DFT results

crystal	symmetry	system	method	remark	result	lab value
1T-ZrTe2	#164	-	vdW-DF3-opt2	-	DOS near E_F (about ±0.4 eV) 0.317 states/eV per atom	-
MgTi2Pt2CuZn2	#115	neutral copper-on-titanium antisite defect (Cu_Ti), cell size N_atoms = 32	BEEF-vdW	-	DOS near E_F (about ±0.4 eV) 0.591 states/eV per atom	-
Nb3Rh	Pm-3n	-	HSE06	-	DOS near E_F (about ±0.4 eV) 0.560 states/eV per atom	-
Nb3Ni	#223	substitutional iron on the nickel site (Fe_Ni), substituted fraction x = 1/8	r2SCAN+rVV10	-	DOS near E_F (about ±0.4 eV) 1.016 states/eV per atom	-
LaSc2Ga2	#139	neutral gallium-on-lanthanum antisite defect (Ga_La), cell size N_atoms = 25	BEEF-vdW	-	DOS near E_F (about ±0.4 eV) 1.141 states/eV per atom	-
Pd5Au2Te	#12	substitutional copper on the palladium site (Cu_Pd) (next to 8 Pd and 4 Te), substituted fraction x = 1/20	PBEsol	-	DOS near E_F (about ±0.4 eV) 0.587 states/eV per atom	-
HfCo6Ge4Si2	P312	Ga substituting for Ge (site 1 of 3), 1 in 12	HSE06	doubtful: the cells may differ in a second way, such as a distortion that only some of them made, so their differences needn't come from the stated change	DOS near E_F (about ±0.4 eV) 0.306 states/eV per atom	-
SrLaTi2O6	I-42m	neutral O vacancy (4-fold site), 40-atom cell	AM05	-	DOS near E_F (about ±0.4 eV) 0.320 states/eV per atom	-
MgLa2Zn4Si3	#21	substitutional lithium on the zinc site (Li_Zn) (site 1 of 3), substituted fraction x = 1/12	PBEsol	-	DOS near E_F (about ±0.4 eV) 0.303 states/eV per atom	-
Sc5PSe4	#87	substitutional iodine on the selenium site (I_Se), substituted fraction x = 1/12	TM	-	DOS near E_F (about ±0.4 eV) 0.506 states/eV per atom	-
LaVO3	Pnma	-	PBEsol	not the ground state	DOS near E_F (about ±0.4 eV) 0.499 states/eV per atom; spin polarisation near the Fermi level 83.77 %; maximum site-projected spin moment 1.493 Bohr magnetons	ordered moment = 1.2 μB (for V)
corundum-type Ti2O3	-	substitutional indium on the titanium site (In_Ti), substituted fraction x = 1/16	LDA	-	DOS near E_F (about ±0.4 eV) 0.553 states/eV per atom	-
Cu3SbTe4	#121	-	HSE06	-	DOS near E_F (about ±0.4 eV) 0.174 states/eV per atom	-
ZnNi2Se4	I41/amd	neutral Zn-on-Ni antisite, 28-atom cell	LDA	-	DOS near E_F (about ±0.4 eV) 0.580 states/eV per atom	-
LaZn5Ga2	#71	substitutional germanium on the gallium site (Ge_Ga), substituted fraction x = 1/8	HSE06	-	DOS near E_F (about ±0.4 eV) 0.222 states/eV per atom	-
Sr3Au9Ag2	#12	substitutional gallium on the gold site (Ga_Au) (8-fold site), substituted fraction x = 1/18	PBEsol	-	DOS near E_F (about ±0.4 eV) 0.323 states/eV per atom	-
Zr4NiCu	I422	-	HSE06	-	DOS near E_F (about ±0.4 eV) 0.849 states/eV per atom	-
VCuAl	I4mm	neutral V-on-Al antisite, 27-atom cell	LDA	-	DOS near E_F (about ±0.4 eV) 0.650 states/eV per atom	-
TiPt8	#139	substitutional germanium on the platinum site (Ge_Pt) (next to 11 Pt and 1 Ti), doped with 6.25% germanium	MN15-L	-	DOS near E_F (about ±0.4 eV) 0.635 states/eV per atom	-
Ca2Zn2In	#127	substitutional silver on the indium site (Ag_In), substituted fraction x = 1/6	r2SCAN	-	DOS near E_F (about ±0.4 eV) 0.555 states/eV per atom	-
Sc3RhPt3	#148	-	r2SCAN+SOC	-	DOS near E_F (about ±0.4 eV) 0.478 states/eV per atom	-
CoTeBr	#59	neutral vacant bromine site (Va_Br), cell size N_atoms = 24	HSE06	-	DOS near E_F (about ±0.4 eV) 0.222 states/eV per atom; spin polarisation near the Fermi level -9.86 %; maximum site-projected spin moment 1.104 Bohr magnetons	-
D03 Fe3Ga	-	substitutional cobalt on the iron site (Co_Fe) (next to 8 Fe), substituted fraction x = 1/24	BEEF-vdW	-	DOS near E_F (about ±0.4 eV) 0.959 states/eV per atom; spin polarisation near the Fermi level -48.62 %; total magnetization of the cell 51.58 Bohr magnetons; maximum site-projected spin moment 2.437 Bohr magnetons	-
Ti2Ir9Co	P4/mmm	-	PBEsol	not the ground state	DOS near E_F (about ±0.4 eV) 0.858 states/eV per atom; spin polarisation near the Fermi level 0.58 %; maximum site-projected spin moment 1.412 Bohr magnetons	-